DFT results

Formula & Space group & System & Theory & Remark & Result \\
\hline
Li₃NpCl₈ & R-3m & 237Np Mössbauer resonance & r2SCAN+rVV10 & - & isomer shift against NpAl2 (Np) -26 mm/s \\
cesium hexachlororhenate & Fm-3m & - & r2SCAN + SOC & - & magnetic anisotropy constant 0.060 MJ/m³; magnetic anisotropy energy 0.098 meV per magnetic atom \\
FeRh₅Cu₂ & I4/mmm & - & r2SCAN + SOC & - & orbital moments (spins along a, Fe) 0.055 μB; orbital moments (spins along [0 0.61 1], Fe) 0.055 μB \\
delafossite YCuO₂ & R-3m & p-type carriers & HSE06 + SOC & - & highest power factor over relaxation time (900 K) 74 ×10¹⁰ W/(m K² s) \\
Fm-3m PbS(111) grown on R-3c Ga₂O₃(0001) & - & - & r2SCAN+rVV10 with HSE06 band edges & this method missed its lab check & conduction offset (film less substrate) -1.58 eV \\
Ca₃Al₃NbSi₂O₁₄ & P321 & praseodymium incorporated on the calcium sublattice (Pr_Ca) & r2SCAN with HSE06 band edges & further charges may be stable; 4f levels left out & transition level below conduction band (+1/0) 1.23 eV \\
PtS₂Cl₂ & C2/m & - & r2SCAN+rVV10 shifted to the HSE06 gap & - & direct absorption at 589 nm 20 per μm \\
zinc sulfide & P3m1 & negative charge carriers (e⁻) & HSE06 + SOC & - & highest power factor over relaxation time (300 K) 1.6 ×10¹⁰ W/(m K² s); highest power factor over relaxation time (600 K) 4.8 ×10¹⁰ W/(m K² s); highest power factor over relaxation time (900 K) 8.4 ×10¹⁰ W/(m K² s) \\
CaLa₇Mn₈O₂₄ & P4/mmm & - & r2SCAN+U & - & energy of formation -2.9 eV/atom \\
FeN₂Se₂ & C2/m & - & r2SCAN + SOC & - & orbital moments (spins along [1 0 0.71], Fe) 0.066 μB; orbital moments (spins along [1 0 0.71], Se) 0.003 μB; orbital moments (spins along [2 0 −1], Fe) 0.073 μB; orbital moments (spins along [2 0 −1], Se) 0.001 μB \\
In0.1875Al0.8125N/In0.0625Al0.6875Ga0.25N on GaN(10−10) & - & - & HSE06 + SOC & this method failed a lab check: barrier for holes & hole barrier from the first layer into the second -0.016 eV \\
rhombohedral lanthanum aluminate & R-3c & aluminum-site vacancy (V_Al) & HSE06 hybrid DFT & shallow levels aren't counted & lowest stable charge -3 e \\